Computed values

fcc Cu Σ19(331)[1-10] STGB containing a solute Ti atom, 1 solute atom per 1.11 nm²; r2SCAN (remark: this method missed its lab check); segregation energy from a substitutional site in bulk Cu (negative if bound) (most stable site): -0.36 eV